Simulation summary

According to DFT (PBEsol), the (010) surface of Ba4AuAg2 (C2/m) (12.0 Å film) has an average DOS within approximately ±0.2 eV of the Fermi level of 0.829 states/eV per atom.
At the DFT (LDA) level, ZnIr2Sn2 (P-3m1) shows an average DOS within approximately ±0.2 eV of the Fermi level of 0.432 states/eV per atom.
At the hybrid DFT (HSE06) level, the (10-10) surface of TaWN (P31m) (9.0 Å film) shows an average DOS within approximately ±0.2 eV of the Fermi level of 0.401 states/eV per atom.
At the DFT (PBEsol) level, Pt4Au5 (I4/mmm) shows an average DOS within approximately ±0.2 eV of the Fermi level of 0.755 states/eV per atom.
According to MS-B86bl, the (11-20) surface of InAu2Sb (P-6m2) (8.6 Å film) (remark: doubtful) has an average DOS within approximately ±0.2 eV of the Fermi level of 0.496 states/eV per atom.
According to DFT (PBEsol), the (11-20) surface of Nb4ZnSnC2 (P-6m2) (7.9 Å film) has an average DOS within approximately ±0.2 eV of the Fermi level of 0.680 states/eV per atom.
At the DFT (PBEsol) level, the (010) surface of Ba5ZnIn2 (Pbam) (film thickness 7.1 Å) shows an average DOS within approximately ±0.2 eV of the Fermi level of 0.870 states/eV per atom.
At the DFT (PBEsol) level, Ag5Al2 (R-3m) shows an average DOS within approximately ±0.2 eV of the Fermi level of 0.278 states/eV per atom.